Simulation summary

With r2SCAN, we obtain for KNaC2 (space group Pmmn) an ε_s of 6.7.

Calculations on Zn₂PBr (space group I4̄2d) (-1.5% uniaxial deformation along [001], cell otherwise fixed) with r2SCAN yield an ε_s of 12.2.

With PBEsol, we obtain for ordered InTe₀.₂₅S₀.₇₅ (space group Pm) (remark: doubtful) an ε_s of 23.8.

With PBEsol, we obtain for MgGa2GeN4 (space group I-42m) an ε_s of 9.9.